DFT results

1. Cu(001)/P4mm-PbTiO<sub>3</sub>(001)/Cu(001) junction in short circuit, N = 17 cation planes, TiO<sub>2</sub>-terminated, fcc Cu with the film's in-plane lattice constant, sharp-interface single-domain model, plane 1 at the interface the polarization vector points away from: r²SCAN+rVV10 (remark: not checked against measurements; the electrode is strained by up to 8.7%) polar cation–anion offset (out of plane, cation plane no. 7) 0.25 Å, polar cation–anion offset (out of plane, cation plane no. 8) 0.31 Å, polar cation–anion offset (out of plane, cation plane no. 9) 0.25 Å, polar cation–anion offset (out of plane, cation plane no. 10) 0.31 Å, polar cation–anion offset (out of plane, cation plane no. 11) 0.25 Å, polar cation–anion offset (out of plane, cation plane no. 12) 0.31 Å
2. Pt(001)/P4mm-BaTiO<sub>3</sub>(001)/Pt(001) junction in short circuit, 17 cation planes thick, ending in TiO2, fcc Pt strained to fit the film, abrupt single-domain model, with Nb in place of all the outermost cations at its top interface, polarized toward the top interface, reached by spontaneous reversal from the opposite polarity, planes counted from the interface that the polarization points away from: r²SCAN+rVV10 (remark: not checked against measurements) polar cation–anion offset (out of plane, cation plane no. 7) 0.15 Å, polar cation–anion offset (out of plane, cation plane no. 8) 0.14 Å, polar cation–anion offset (out of plane, cation plane no. 9) 0.15 Å, polar cation–anion offset (out of plane, cation plane no. 10) 0.14 Å, polar cation–anion offset (out of plane, cation plane no. 11) 0.15 Å, polar cation–anion offset (out of plane, cation plane no. 12) 0.14 Å